DFT results

Crystal, Symmetry, Theory, Result, expt.
Cs₂Cu₃HgF₁₂, C2/m, DFT (r2SCAN), formation energy -2.09 eV/atom, -
Pd₂CuSn, Pmma, DFT (r2SCAN), colour CIELAB (L*) 83; colour CIELAB (a*) 0.00; colour CIELAB (b*) 7; colour CIELAB (C*) 7, -
Ag₂Ni(BO₃)₂, C2/m, r2SCAN+U, formation energy -1.40 eV/atom, -
Mg₄NiPt₅, P4/mmm, DFT (r2SCAN), interband ε2 (0.5 eV) 50; interband ε2 (0.75 eV) 26; interband ε2 (1 eV) 24; interband ε2 (1.25 eV) 27; interband ε2 (1.5 eV) 25; interband ε2 (2 eV) 18, -
Pt3Ge2Si2, C2/m, DFT (r2SCAN), interband ε2 (0.5 eV) 43; interband ε2 (0.75 eV) 30; interband ε2 (1 eV) 29; interband ε2 (1.25 eV) 24; interband ε2 (1.5 eV) 21; interband ε2 (2 eV) 21, -
RbTlHgBr₄, P2₁/m, r2SCAN+rVV10, distance to the next valence band 0.00 eV, -
YbMnGe, P6̄2m, DFT (r2SCAN), formation energy -0.61 eV/atom, -
W₇Mo, R3̄m, DFT (r2SCAN), permittivity at 633 nm (ε1) 6.5; permittivity at 633 nm (ε2) 26, -
NiPdAgIn, F4̄3m, DFT (r2SCAN), "electrons per atom (filled shells, Ni 3d) 9.0; band centre from the Fermi level (filled shells, Ni 3d) -1.24 eV; electrons per atom (filled shells, Pd 4d) 9.4; band centre from the Fermi level (filled shells, Pd 4d) -3.08 eV; electrons per atom (filled shells, Ag 4d) 9.8; band centre from the Fermi level (filled shells, Ag 4d) -4.92 eV", -
Sc2Al3, Fdd2, DFT (r2SCAN), mean Bader charge (Sc) 1.39 e; mean Bader charge (Al) -0.92 e, -
NaAgPuBr₆, P3̄1c, r2SCAN+rVV10, "sizes of spin moments (with spin-orbit coupling, Pu) 3.85 μB; net spin moment (with spin-orbit coupling) 3.87 μB per formula unit", -
MnPt₆Zn, P4/mmm, DFT (r2SCAN), absorption of a small sphere in water (400 to 700 nm) 11 μm²/μm³; absorption of a small sphere in water (700 to 1350 nm) 3.9 μm²/μm³, -
Hg-1212 (Ba₂CaCu₂HgO₆), -, DFT (r2SCAN), gap slope with pressure 2.2 meV/GPa; calculated gap slope with log volume -0.18 eV; calculated least direct gap slope with log volume -1.34 eV; log moment slope with log volume 0.16; hydrostatic bulk modulus 83.9 GPa, "Ba2CaCu2HgO6 (Hg-1212, P4/mmm): bulk modulus = 84 GPa (optimally doped)"
Cu2AuGa, I-4m2, DFT (r2SCAN), colour CIELAB (L*) 85; colour CIELAB (a*) 5; colour CIELAB (b*) 11; colour CIELAB (C*) 12, -
Ti3Rh2Pt2, C2/m, DFT (r2SCAN), field gradient Vzz (Rh) 7.83 ×10²¹ V/m²; field gradient's asymmetry (Rh) 0.94, -
Cu2MgAlTe4, I-42m, r2SCAN+rVV10, field gradient Vzz (Te) 15.2 ×10²¹ V/m²; field gradient's asymmetry (Te) 0.69, -
HfNiCu, Cmmm, DFT (r2SCAN), nearest neighbours (Cu–Cu) 2.60 Å; nearest neighbours (Ni–Cu) 2.63 Å; nearest neighbours (Hf–Cu) 2.65 Å; nearest neighbours (Hf–Ni) 2.66 Å, -
MnNi₄Ge, C2/m, DFT (r2SCAN), nearest neighbours (Ni–Ge) 2.49 Å; nearest neighbours (Mn–Ni) 2.50 Å, -
AuCrSnSe₃, Cmcm, DFT (r2SCAN), states at the Fermi level 0.23 per eV per atom, -
C₁₂H₁₁IO₄, P1̄, r2SCAN+rVV10, energy above hull 251 meV/atom; cohesive energy 4.93 eV/atom; density 2.02 g/cm³; formation energy with spin-orbit coupling -0.248 eV/atom, -
(N₂H₆)₂(N₂H₅)₂(P₆O₁₈), P1̄, r2SCAN+rVV10, formation energy -1.20 eV/atom, -
NiFeO₃, R3, r2SCAN+U, electron density of states mass 6.2 m_e; effective density of conduction states at 300 K 3.9e+20 per cm³; distance to the next conduction band of its spin 0.23 eV; distance to the conduction bottom of the other spin 1.04 eV; hole mass 3.9 m_e; hole density of states mass 8.2 m_e, -
V2W3Cr2, R-3m, DFT (r2SCAN), shear modulus 110 GPa; Young's modulus 280 GPa; Poisson ratio 0.27; density 12.9 g/cm³; hydrostatic bulk modulus 205 GPa; universal anisotropy index 0.35, -
IrPTe, P21/c, DFT (r2SCAN), distance to the next valence band 0.50 eV, -
La₂CoRh₃As₄, P4̄m2, DFT (r2SCAN), states at the Fermi level per eV per atom of its element (La 5d) 0.46; states at the Fermi level per eV per atom of its element (La 4f) 0.081; states at the Fermi level per eV per atom of its element (Co 3d) 0.62; states at the Fermi level per eV per atom of its element (Rh 4d) 0.38; states at the Fermi level per eV per atom of its element (As 4s) 0.032; states at the Fermi level per eV per atom of its element (As 4p) 0.24, -
Cs2Ag2PbBr6, C2/m, r2SCAN+rVV10, mean Bader basin volume (Cs) 41.6 Å³; mean Bader basin volume (Ag) 23.8 Å³; mean Bader basin volume (Pb) 25.0 Å³; mean Bader basin volume (Br) 40.4 Å³, -
Ti₂FeCoSb₂, P4̄m2, DFT (r2SCAN), plasma frequency 1.78 eV; rms Fermi velocity 2.51 ×10⁵ m/s; resistivity times mean free path 42.8 ×10⁻¹⁶ Ω m²; lowest plasma frequency 0.21 eV; highest plasma frequency 2.17 eV; resistivity times mean free path along best axis 28.7 ×10⁻¹⁶ Ω m², -
K₂Na₂LiReO₆, C2/m, DFT (r2SCAN), formation energy -1.88 eV/atom, -
Ag4CuF6, P4/mnc, DFT (r2SCAN), site moments (Cu) 0.74 μB, -
TaFeSi, P6̄2m, DFT (r2SCAN), field gradient Vzz (Ta) 6.04 ×10²¹ V/m²; field gradient's asymmetry (Ta) 0.78; quadrupole coupling size (Ta) 463 MHz; highest NQR line (Ta) 92.7 MHz; field gradient Vzz (Fe) -1.50 ×10²¹ V/m²; field gradient's asymmetry (Fe) 0.81, -
Rh₂Zn, Cm, DFT (r2SCAN), reflectance (450 nm) 66 %; reflectance (550 nm) 69 %; reflectance (633 nm) 70 %; reflectance (650 nm) 71 %, -
ZrSe2I2, C2/m, r2SCAN+rVV10, mean electron effective mass 1.60 m_e, -